Q: What does DFT (r2SCAN) give for δ′-LiAl3 (space group Pm-3m)?
A: The density ρ is 2.28 g/cm³, the E_hull (compound itself excluded from the hull) is 12 meV per atom, the cohesive energy (E_coh) is 3.17 eV atom⁻¹ and the N(E_F) is 0.30 per eV per atom.

Q: What does r2SCAN+rVV10 give for R-3 TiNb3O6(11-20) on C2/c BiVO4(11-1)?
A: The work of separation is 0.657 J m-2, the shortest nearest-neighbor distance across the interface is 2.20 Å and the interface dipole Δ is 0.732 eV.

Task: estimate the r2SCAN+rVV10 with HSE06 band edges result for Fm-3m NiO(100) on Immm LiC(112).
Answer: ΔE_v (NiO relative to LiC) 0.938 eV and ΔE_c (NiO relative to LiC) 0.923 eV

Q: What does r2SCAN+rVV10 with HSE06 band edges give for Pnma SnS(100) on Pm-3m CsPbBr3(110)?
A: The ΔE_v (SnS relative to CsPbBr3) is 0.387 eV and the ΔE_c (SnS relative to CsPbBr3) is 0.594 eV.

Q: What does r2SCAN+rVV10 with HSE06 band edges give for PrSF(001) [P4/nmm] on a Rh2S3(100) [Pbcn] substrate (remark: 4f levels left out)?
A: The ΔE_v (PrSF relative to Rh2S3) is -1.38 eV and the ΔE_c (PrSF relative to Rh2S3) is -0.452 eV.

Q: What does r2SCAN+rVV10 with HSE06 band edges give for LaOF(100) [P4/nmm] on a VFeSb(110) [F-43m] substrate?
A: The ΔE_v (LaOF relative to VFeSb) is -3.33 eV and the ΔE_c (LaOF relative to VFeSb) is 1.62 eV.

Task: estimate the r2SCAN+rVV10 result for K2SnCl6(100) [Fm-3m] on SrCO3(101) [Pnma].
Answer: work of separation 0.357 J m-2, shortest nearest-neighbor distance across the interface 2.67 Å and interface dipole Δ -0.344 eV

Q: What does HSE06 with spin–orbit coupling give for the GaAsSb (93.75% Sb)/AlAsSb (68.75% Sb) interface, pseudomorphic on In0.875Ga0.125As(110)?
A: The ΔE_c (AlAs0.3125Sb0.6875 relative to GaAs0.0625Sb0.9375) is 0.274 eV, the ΔE_v (GaAs0.0625Sb0.9375 relative to AlAs0.3125Sb0.6875) is 0.623 eV, the theoretical E_g(GaAs0.0625Sb0.9375) is 0.611 eV and the theoretical E_g(AlAs0.3125Sb0.6875) is 1.51 eV.

Task: estimate the r2SCAN+rVV10 result for PtSn(10-11) [P63/mmc] on Cu(100) [Fm-3m], fit 2.
Answer: work of separation 2.60 J m-2, shortest nearest-neighbor distance across the interface 2.40 Å and work function difference (PtSn minus Cu) 0.316 eV

Task: estimate the r2SCAN with HSE06 band edges result for Cd2SeTe(110) contacted by NiGe (remark: this method failed a lab check: a barrier's change between two contacts on one III–V crystal; this method failed a lab check: a barrier's change between two nitrides or other such compounds on Si or Ge).
Answer: Schottky barrier height for electrons 0.00602 eV and Schottky barrier height for holes 1.09 eV

Q: What does r2SCAN+rVV10 give for In(001) [I4/mmm] on Pd4S(001) [P-421c]?
A: The work of separation is 3.12 J m-2, the shortest nearest-neighbor distance across the interface is 2.55 Å and the work function difference (In minus Pd4S) is -0.825 eV.

Task: estimate the r2SCAN+rVV10 with HSE06 band edges result for P63/mmc Cr2AlC(0001) on P63mc CdS(0001)B, fit 2 (remark: this method failed a lab check: a barrier's change between two metals on one substrate).
Answer: Schottky barrier height for electrons 0.146 eV and Schottky barrier height for holes 2.05 eV